[r2SCAN] monoclinic TiGe2O6 (#5) (remark: doubtful: the cell and its end members may not have kept one structure): mixing energy relative to TiO2 and GeO2 in the P3221 structure = -2.890 meV/atom